{"formula": "Ni", "sg": "Fm-3m", "case": "rhodium on a lattice site, 1 out of 27", "xc": "r2SCAN", "remark": "doubtful", "net spin magnetic moment per cell [μB]": 20.85}
{"formula": "CN4Si2", "sg": "Pc", "case": "germanium at the nitrogen position (3-fold site), 1 out of 16", "xc": "AM05", "net spin magnetic moment per cell [μB]": 1, "highest spin magnetic moment among all atomic sites [μB]": 0.354}
{"formula": "cesium silver copper oxide Cs2AgCuO4", "sg": "Amm2", "case": "neutral missing cesium atom (6-fold site), calculated in a cell of 32 atoms", "xc": "LDA+U", "net spin magnetic moment per cell [μB]": 0.997, "highest spin magnetic moment among all atomic sites [μB]": 0.089}
{"formula": "Rb3CrO8", "sg": "I-42m", "case": "Mo substituting for Cr, 1 in 4", "xc": "r²SCAN+rVV10", "net spin magnetic moment per cell [μB]": 4, "highest spin magnetic moment among all atomic sites [μB]": 1.112}
{"formula": "FeLiO4Si", "sg": "Pc", "case": "neutral missing oxygen atom (site 3 of 4), calculated in a cell of 28 atoms", "xc": "PBEsol", "net spin magnetic moment per cell [μB]": 18, "highest spin magnetic moment among all atomic sites [μB]": 3.630}
{"formula": "intermetallic Pt2Pd", "sg": "I4/mmm", "case": "nickel at the platinum position, 1 out of 18", "xc": "PBEsol", "remark": "doubtful", "net spin magnetic moment per cell [μB]": 1.743}
{"formula": "chalcopyrite As2CdGe", "case": "tungsten at the germanium position, 1 out of 8", "xc": "PBEsol", "remark": "doubtful: the moment doesn't fit the electron count, so bands are partly filled on this k-mesh", "net spin magnetic moment per cell [μB]": 1.185, "highest spin magnetic moment among all atomic sites [μB]": 0.527}
{"formula": "Gd2SiO5", "sg": "P21/c", "case": "Sm substituting for Gd (9-fold site), 1 in 8", "xc": "optPBE-vdW", "net spin magnetic moment per cell [μB]": 54, "highest spin magnetic moment among all atomic sites [μB]": 6.778}
{"formula": "silver cobalt fluoride AgCoF4", "sg": "Cmmm", "case": "zinc at the cobalt position, 1 out of 4", "xc": "r²SCAN+rVV10", "remark": "not the ground state", "net spin magnetic moment per cell [μB]": 11, "highest spin magnetic moment among all atomic sites [μB]": 3.059}
{"formula": "magnesium titanium tantalum oxide MgTiTa2O8", "sg": "C2", "case": "neutral missing tantalum atom (8-fold site), calculated in a cell of 48 atoms", "xc": "TASK", "net spin magnetic moment per cell [μB]": 1, "highest spin magnetic moment among all atomic sites [μB]": 0.684}
{"formula": "double perovskite CoNbO6Sr2", "sg": "Fm-3m", "case": "hafnium at the niobium position, 1 out of 4", "xc": "PBEsol", "net spin magnetic moment per cell [μB]": 1, "highest spin magnetic moment among all atomic sites [μB]": 0.238}
{"formula": "magnesium cadmium sulfide MgCd2S3", "sg": "Cm", "case": "neutral missing magnesium atom (site 2 of 2), calculated in a cell of 36 atoms", "xc": "AM05", "remark": "doubtful: the moment doesn't fit the electron count, so bands are partly filled on this k-mesh", "net spin magnetic moment per cell [μB]": 1.423, "highest spin magnetic moment among all atomic sites [μB]": 0.170}
{"formula": "sodium iron selenide Na2FeSe2", "sg": "Ibam", "case": "gallium at the iron position, 1 out of 6", "xc": "PBEsol", "remark": "not the ground state", "net spin magnetic moment per cell [μB]": 19, "highest spin magnetic moment among all atomic sites [μB]": 3.135}
{"formula": "Al3As4Ga4P3", "sg": "R3m", "case": "neutral missing arsenic atom (site 3 of 4), calculated in a cell of 42 atoms", "xc": "PBEsol", "remark": "doubtful: it relaxed to a cell whose proportions differ from the given one's by over 8%", "net spin magnetic moment per cell [μB]": 0.778, "highest spin magnetic moment among all atomic sites [μB]": 0.067}
{"formula": "zircon-type LuVO4", "sg": "I41/amd", "case": "Sr substituting for Lu, 1 in 6", "xc": "WC", "remark": "doubtful: the moment doesn't fit the electron count, so bands are partly filled on this k-mesh", "net spin magnetic moment per cell [μB]": 0.847, "highest spin magnetic moment among all atomic sites [μB]": 0.069}
{"formula": "M'-LuO4Ta", "case": "cadmium at the lutetium position, 1 out of 4", "xc": "r2SCAN", "net spin magnetic moment per cell [μB]": 1, "highest spin magnetic moment among all atomic sites [μB]": 0.145}
{"formula": "hafnium tin sulfide HfSn2S6", "sg": "P-3m1", "case": "arsenic at the sulfur position (site 1 of 3), 1 out of 24", "xc": "r²SCAN+D3(BJ)", "remark": "doubtful: the moment doesn't fit the electron count, so bands are partly filled on this k-mesh", "net spin magnetic moment per cell [μB]": 0.778, "highest spin magnetic moment among all atomic sites [μB]": 0.222}
{"formula": "Ag2MnSbSe4", "sg": "Pmn21", "case": "Bi substituting for Se (site 1 of 3), 6.25% Bi", "xc": "HSE06", "remark": "doubtful: the cells may be in different spin or electronic states, so their differences needn't come from the stated change", "net spin magnetic moment per cell [μB]": 16.76, "highest spin magnetic moment among all atomic sites [μB]": 4.304}
{"formula": "potassium bismuth sulfide KBiS2", "sg": "P-3m1", "case": "neutral missing bismuth atom, calculated in a cell of 36 atoms", "xc": "TASK", "remark": "doubtful", "net spin magnetic moment per cell [μB]": 2.922}
{"formula": "HMnOCl", "sg": "Cmc21", "case": "neutral O vacancy, 32-atom cell", "xc": "BEEF-vdW", "net spin magnetic moment per cell [μB]": 0.001, "highest spin magnetic moment among all atomic sites [μB]": 4.499}
{"formula": "ClHSZr", "sg": "R3m", "case": "neutral chlorine self-interstitial, calculated in a cell of 28 atoms", "xc": "vdW-DF-C09", "remark": "doubtful", "net spin magnetic moment per cell [μB]": 0.266, "highest spin magnetic moment among all atomic sites [μB]": 0.070}
{"formula": "potassium thallium telluride KTlTe2", "sg": "I4/mcm", "case": "antimony at the tellurium position, 1 out of 16", "xc": "r²SCAN+D4", "net spin magnetic moment per cell [μB]": 1, "highest spin magnetic moment among all atomic sites [μB]": 0.437}
{"formula": "keatite (O2Si)", "case": "aluminum at the silicon position (site 1 of 2), 1 out of 12", "xc": "PBEsol", "net spin magnetic moment per cell [μB]": 1, "highest spin magnetic moment among all atomic sites [μB]": 0.136}
{"formula": "zinc titanium oxide ZnTiO3", "sg": "P-1", "case": "neutral missing zinc atom, calculated in a cell of 30 atoms", "xc": "optB88-vdW+U", "net spin magnetic moment per cell [μB]": 2, "highest spin magnetic moment among all atomic sites [μB]": 0.612}